DFT results

We ran HSEsol on the Cr_Ni⁰ defect (site 2 of 3) in CrNi5Rh2 [Pbam, #55] (cell size N_atoms = 32) and found that its electronic density of states near the Fermi level (within about 0.4 eV) is 0.750 states/eV per atom. We ran PBEsol+U on F6Na2U [P321, #150] and found that its largest local spin magnetic moment μ_spin is 1.677 μ_B. We ran SevenNet-l3i5 (machine-learned potential) on GaLa2Rh2 [Cmce, #64] (remark: doubtful: it relaxed to a cell whose proportions differ from the given one's by over 8%) and found that its G_H is 16.01 GPa, its Hill-averaged Young's modulus is 45.26 GPa, its ν_H is 0.414, its longitudinal sound velocity v_l (polycrystalline) is 3.630 km s⁻¹, its v_t (polycrystal) is 1.392 km s⁻¹ and its Θ_D (elastic) is 167.1 K. We ran rev-vdW-DF2 on the (10-10) surface plane of Mg2Rh [P-62m, #189] (19.4 Å thick film) and found that its workfunction is 3.92 eV. When the O_i⁰ defect in Ni4Pd4Pt [I4/mmm, #139] (cell size N_atoms = 27) is calculated with PBEsol, the electronic density of states near the Fermi level (within about 0.4 eV) is 1.463 states/eV per atom, the DOS spin polarization near E_F is -48.37 %, the total magnetization of the cell is 13.95 μ_B and the largest local spin magnetic moment μ_spin is 0.812 μ_B. We ran PET-OMat-S+D3(BJ) (machine-learned potential) on the Hg_Li⁰ defect in AlHg2LiSe4 [I-4, #82] (40-atom supercell, elemental reference states) and found that its ΔE_f is 2.19 eV. We ran optB88-vdW on CHf2Sb [R-3m, #166] and found that its electronic density of states near the Fermi level (within about 0.4 eV) is 0.534 states/eV per atom. When the (100) surface plane of Ir3MoTi4 [I4/mmm, #139] (6.6 Å thick film) is calculated with LDA (remark: doubtful: it includes the strain energy of another functional's geometry), the specific surface energy is 2.92 J/m².